Simulation summary

At the LAK on r2SCAN geometries level, an O atom (bonded to 2 Ga and 1 Zn; 3.35 Å from the defect) at interstitial H (charge -1; as a hydroxyl; nearest metals Ga at 2.4 Å, Zn at 2.5 Å, Zn at 2.5 Å, Zn at 2.7 Å and Ga at 2.7 Å) in amorphous 1:3:2 indium-gallium-zinc oxide (remark: such values missed their lab check; a learned potential made the glass; metals trap two of the electrons, and in HSE06 such forms are almost never as stable as charge +1; includes a lasting rearrangement of the glass) shows a ¹⁷O quadrupole coupling constant (C_Q) of 4.92 MHz.
At the HSE06 (partly with r2SCAN force constants) + T-matrix and Boltzmann transport level, Pd on C's site in 4H-SiC [P63mc] (4H polytype, hexagonal (h) C site, charge +2, no free-carrier scattering, averaged over directions) (remark: the same calculation in r2SCAN missed its lab check on dopants that give free carriers; the defect's scattering is probably a little low; from a small supercell, whose images affect the defect strongly) shows a κL at room temperature with 1 × 10¹⁷ defects/cm³ of 469 W/(m·K), a lattice thermal conductivity (LTC) with 1 × 10^18 defects/cm^3 at room temperature of 451 W/(m·K), a phononic thermal conductivity at room temperature with 1 × 10¹⁹ defects per cubic centimetre of 370 W/(m·K) and a phononic thermal conductivity at room temperature with 1 × 10²⁰ defects per cubic centimeter of 167 W/(m·K).
According to HSE06 on r2SCAN geometries, the I2 stacking fault on (0001) in AlN (aluminum nitride) [#186] (under 2% compressive biaxial strain in the plane, repeated every 50 Å) (remark: not checked against measurements) has a calculated band-gap shrinkage of 0.844 eV, a valence-band offset relative to the perfect crystal (positive when the edge is higher) of 0.137 eV, a CBM shift relative to the perfect crystal of -0.707 eV and a calculated band gap of the perfect crystal of 5.986 eV.
At the HSE06 + Boltzmann transport with a constant relaxation time level, WP2 (tungsten phosphide) [#36] (r2SCAN structure, axes a < c < b) (remark: the same calculation in r2SCAN missed its lab check on Hall coefficients for a constant mean free path; a component's sign depends on the scattering that is assumed; so anisotropic that a polycrystal's value can lie far from the mean) shows an ordinary Hall coefficient for B ∥ a and ωcτ ≪ 1 at 295 K (RH < 0 for electrons) of -29.8 ×10⁻¹⁰ m³/C, a low-field ordinary Hall constant at 295 K for a field applied along the b direction (positive if hole-like) of -20.4 ×10⁻¹⁰ m³/C, an ordinary part of the weak-field Hall coefficient at 295 K for H//c (RH < 0 if electron-like) of -47.7 ×10⁻¹⁰ m³/C and a 295 K ordinary Hall coeff. (low field, avg. over directions, − for electrons, + for holes) of -32.7 ×10⁻¹⁰ m³/C.
According to HSE06 on r2SCAN geometries, an O atom (bonded to 4 In at 2.06 to 2.27 Å) in amorphous In-Ga-Zn oxide (In:Ga:Zn = 4:1:1) (defect-free, quenched sample 2) (remark: such values missed their lab check; a learned potential made the glass) has a ¹⁷O quadrupole coupling constant (C_Q) of -2.03 MHz.
According to PBEsol + Boltzmann transport with a constant mean free path, Ni2Ge (nickel germanide) [#194] (r2SCAN structure) (remark: the same calculation in r2SCAN missed its lab check; the lattice has imaginary phonons at 295 K in one or more functionals) has an ordinary Hall coefficient for B ∥ a and ωcτ ≪ 1 at 295 K (RH < 0 for electrons) of 0.537 ×10⁻¹⁰ m³/C, an ordinary part of the weak-field Hall coefficient at 295 K for H//c (RH < 0 if electron-like) of 0.767 ×10⁻¹⁰ m³/C and a 295 K ordinary Hall coeff. (low field, avg. over directions, − for electrons, + for holes) of 0.614 ×10⁻¹⁰ m³/C.
According to ωB97M-V/SMD//B3LYP-D4, the aqueous cleavage of the Si-O bond of Si(CH3)3-OSiH3 (a cluster model of a low-k organosilicate) by H2O2 (keeping its O-O bond) (3 further explicit waters, etchant at 1 mol/L, associative path) (remark: this method missed its lab check) has a gas-phase electronic energy term in the Gibbs free energy barrier ΔG‡ at 25 °C of 62.3 kJ mol⁻¹, an implicit solvation term in ΔG‡ (25 °C) of 11.7 kJ mol⁻¹, a vibrational zero-point term in the activation Gibbs energy at T = 25 °C of 5.2 kJ mol⁻¹, a thermal enthalpy term in the activation free energy at 25 °C of -3.4 kJ mol⁻¹ and a ΔG‡ − ΔH‡ at 25 °C (entropic term, −TΔS‡) of 60.7 kJ mol⁻¹.
According to RPBE on r2SCAN geometries, vacancy-mediated migration of Au in NiAl intermetallic [#221] (on Ni's site, paired with a vacancy of Ni, rich limits set by the pure elements or spontaneous vacancies, ignoring other compounds) (remark: the same calculation in r2SCAN missed its lab check; an upper bound; diffusion in real samples may be far faster) has an activation energy for diffusion including vacancy formation in the nickel-rich limit of 3.35 eV and an activation energy for diffusion including vacancy formation in the aluminum-rich limit of 2.31 eV.
According to r2SCAN+rVV10, the band of the bend of SiH bonded to two Si (mixed with the bend of H bonded to two Si; the lower in wavenumber of 2 such; one mode per cell) at the reacting site after the step H* + H* → H2(g) (with both atoms from the first of two neighbouring top atoms that aren't dimerised (SiH-H and SiH-H); each site atom also has an outer H) on H-terminated Si(001)-(2×1) (2.4 nm² cell) (remark: not checked against measurements; this method's intensities are noisy on Si and Ge, and weak ones by twofold or more; the product may have lower forms) has an infrared band strength per cell for out-of-plane polarisation of 0.0 km/mol.
According to PBE0-D3(BJ)/SMD//B3LYP-D4, the aqueous cleavage of the Si-N bond of Si(CH3)(NH2)2-NHSiH3 (a cluster model of SiCN) by OH⁻ (3 further explicit waters, etchant at 1 mol/L, an alternative to the lowest path found, associative path) (remark: this method missed its lab check; ωB97M-V's Si-N barriers are far below those from measured etch rates) has a Gibbs free energy of activation ΔG‡ at 25 °C for the greatest climb from the reactants or any previously reached minimum of 75.1 kJ mol⁻¹.
At the rev-vdW-DF2 level, CH3NH* → CH3* + NH* on Si-terminated RhSi(011) (MnP-type, b < a < c) (remark: not checked against measurements) shows a surface reaction energy ΔE, each adsorbate in its own cell of 0.50 eV.
At the HSE06 on r2SCAN geometries level, an O atom (bonded to 3 In; 2.90 Å from the defect) at an O vacancy (charge 0; the missing O was bonded to 2 In, 1 Ga and 1 Zn; nearest metals In at 1.4 Å, Ga at 1.7 Å, Zn at 2.5 Å, In at 2.5 Å and In at 3.7 Å) in amorphous In-Ga-Zn oxide (In:Ga:Zn = 3:1:1) (remark: such values missed their lab check; a learned potential made the glass) shows a ¹⁷O quadrupole coupling constant (C_Q) of 5.60 MHz.